OFR2 gives P incorporated on the Se sublattice (P(Se)) in Y₄TeSe₂ in R3̄m, #166 (25% P doping) an average DOS within approximately ±0.4 eV of the Fermi level of 0.633 states/eV per atom. PBEsol predicts that Sn substituting for Ge in A15 V3Ge in Pm-3n (1 in 8) has an average DOS within approximately ±0.4 eV of the Fermi level of 1.251 states/eV per atom. r²SCAN predicts that GaAl3N3As in Pm has an average DOS within approximately ±0.4 eV of the Fermi level of 0.045 states/eV per atom. r²SCAN predicts that a neutral vacant Co site (Va(Co)) in CoPd₅As in P4/mmm, #123 (28 atoms per supercell) has an average DOS within approximately ±0.4 eV of the Fermi level of 0.514 states/eV per atom, a spin polarisation near the Fermi level of -1.39 %, a total spin magnetic moment of the cell of 3.044 Bohr magnetons and a maximum site-projected spin moment of 2.481 Bohr magnetons. r²SCAN predicts that In incorporated on the Au sublattice (In(Au)) (next to 9 Au, 1 La and 4 Zn) in LaAu₇Zn₅ in C2, #5 (1 in every 14 substituted) has an average DOS within approximately ±0.4 eV of the Fermi level of 0.347 states/eV per atom. PBEsol predicts that Sn incorporated on the Ti sublattice (Sn(Ti)) in orthorhombic lanthanum titanium trioxide in Pnma, #62 (1 in every 8 substituted) (remark: doubtful: the cells may be in different spin or electronic states, so their differences needn't come from the stated change) has an average DOS within approximately ±0.4 eV of the Fermi level of 0.508 states/eV per atom. r2SCAN+SOC gives K incorporated on the Sr sublattice (K(Sr)) in SrCa₇ in Fm3̄m, #225 (1 in every 4 substituted) an average DOS within approximately ±0.4 eV of the Fermi level of 1.098 states/eV per atom. LDA gives Ga incorporated on the Al sublattice (Ga(Al)) (site 1 of 2) in YNi₂Al₃ in P6/mmm, #191 (1 in every 18 substituted) an average DOS within approximately ±0.4 eV of the Fermi level of 0.466 states/eV per atom. AM05 gives Nb substituting for Zr (13-fold site) in Zr3Ge in I-4 (8.33% Nb) an average DOS within approximately ±0.4 eV of the Fermi level of 0.957 states/eV per atom. r²SCAN gives a neutral As vacancy (site 4 of 6) in NbMo3As6 in Cm (30-atom cell) an average DOS within approximately ±0.4 eV of the Fermi level of 0.446 states/eV per atom. r²SCAN gives a neutral B interstitial in Ca2Pt3AuGe4 in P-4m2 (30-atom cell) an average DOS within approximately ±0.4 eV of the Fermi level of 0.386 states/eV per atom. PBEsol predicts that Ir₃Rh₃Pt in R3̄, #148 has an average DOS within approximately ±0.4 eV of the Fermi level of 1.170 states/eV per atom, a Hill-averaged shear modulus G_H of 189.7 GPa, a Young's modulus E in the Hill approximation of 478.2 GPa, an elastic tensor component C11 of 608.2 GPa, an elastic tensor component C12 of 208.8 GPa and an elastic tensor component C13 of 183.6 GPa.